Calculations on a neutral zinc monovacancy in B1 Ir2 Zn2 in P4/mbm, tetragonal (40-atom supercell, referenced to the pure elements) with SOGGA (remark: doubtful: it includes the strain energy of another functional's geometry) yield an E_f of 1.62 eV.
Calculations on a C2 Hf1 Ta1(101) slab in P4/nmm, tetragonal (slab thickness = 9.0 Å) with hybrid DFT (HSE06) yield a calculated VBM–CBM gap of 0.00 eV.
Calculations on a silicon dopant on a germanium site in Ba1 Ge2 In4 in P4₂/mnm, tetragonal (1 in every 8 substituted) with PET-OMAD-S (machine-learned potential) yield an energy of substitution of 0.42 eV.
Calculations on Cu substituting for Ni in TaNi3 in Pm-3n (1 in 24) with hybrid DFT (HSE06) yield a N(E) within ~0.4 eV of E_F of 0.489 states/eV per atom.